Computed values

InB3N4 (P-4m2, #115) / DFT-PBEsol (remark: doubtful) / electron effective mass m*: 0.55 mₑ
CdPtNiZn (I-4m2, #119) / PET-OMat-S (machine-learned potential) / lowest zone-center optical phonon frequency (negative if imaginary): 125.6 1/cm